Computed values

Q: What does rev-vdW-DF2 give for I3F in Cmc21?
A: The CBM effective mass is 0.35 m₀.

Task: estimate the r2SCAN result for BaBi2MnO8 in C2/m, #12 (remark: doubtful).
Answer: CBM effective mass 0.46 m₀

Task: estimate the HSE06 result for S2SeTeZr2 in Pm, #6.
Answer: CBM effective mass 1.67 m₀

Task: estimate the LDA result for CaFeH6Sr in F-43m, #216.
Answer: CBM effective mass 1.00 m₀

Q: What does r2SCAN give for BrClO8Sb4Sc2 in I4/mmm, #139?
A: The CBM effective mass is 0.27 m₀.

Q: What does PBEsol give for scandium(III) selenide (Sc2Se3) in Fddd, #70 (+3% uniaxial strain along [001])?
A: The CBM effective mass is 0.37 m₀.

Task: estimate the r2SCAN result for Ga3N8Sc5 in Cmmm, #65.
Answer: CBM effective mass 0.32 m₀

Task: estimate the r2SCAN+D4 result for AlCu2InO4 in P2/m, #10 (+0.5% biaxial strain in the (100) plane).
Answer: CBM effective mass 0.57 m₀

Task: estimate the rev-vdW-DF2 result for nitrogen (N) in C2/c, #15 (at 6 GPa) (remark: doubtful).
Answer: CBM effective mass 1.57 m₀

Q: What does r2SCAN give for silver thioarsenate (Ag3AsS4) in Pmn2_1, #31?
A: The CBM effective mass is 0.17 m₀.

Q: What does r2SCAN give for CoCsH6Zn in P312, #149 (at 3 GPa)?
A: The CBM effective mass is 0.85 m₀.

Q: What does HSE06 give for Cd4SSe3 in Pmm2, #25?
A: The CBM effective mass is 0.12 m₀.

Q: What does TM give for wolframite-type MgWO4 in P2/c (-1.5% uniaxial strain along [010], other dimensions held)?
A: The CBM effective mass is 2.14 m₀.

Q: What does LDA give for C5H3I2N in Fmm2, #42?
A: The CBM effective mass is 0.78 m₀.

Task: estimate the rVV10 result for C8H2Cl4O4 in C2/m.
Answer: CBM effective mass 2.12 m₀

Task: estimate the r2SCAN result for HfNO2Y in I2_12_12_1, #24 (at 10 GPa).
Answer: CBM effective mass 0.56 m₀

Q: What does TM give for AsInK in C2/m, #12 (on the lattice of RbInAs)?
A: The CBM effective mass is 0.17 m₀.

Q: What does HSE06 give for Pb3MgS4 in P4/mmm (+3% biaxial strain in the (001) plane, other dimensions held)?
A: The CBM effective mass is 0.19 m₀.

Task: estimate the r2SCAN result for IrLiSnTi in F-43m, #216.
Answer: CBM effective mass 0.89 m₀

Task: estimate the rVV10 result for CI3F3Ge in C2/m.
Answer: CBM effective mass 1.06 m₀

Task: estimate the r2SCAN result for Ca5MgSTe5 in Cm, #8 (-0.75% biaxial strain in the (100) plane) (remark: doubtful).
Answer: CBM effective mass 0.38 m₀

Task: estimate the r2SCAN result for AgFRaS in P4/nmm, #129 (+3% uniaxial strain along [001], other dimensions held).
Answer: CBM effective mass 0.30 m₀

Task: estimate the r2SCAN+D3(BJ) result for 1T-tin disulfide (+3.6% shear strain between [1-100] and [11-20]).
Answer: CBM effective mass 0.43 m₀

Task: estimate the GLLB-SC result for CuPt-ordered AsGa2P in R3m, #160 (at 1.5 GPa) (remark: doubtful).
Answer: CBM effective mass 0.15 m₀